| Crystal | Space group | Functional | Computed bandgap energy [eV] |
|---|---|---|---|
| CaCdPH | P63mc | HSE06 | 1.89 |